Computed values

r2SCAN+rVV10 run on KIrCl6 in F-43m finished: magnetic moment per atom = 0.25 μB per atom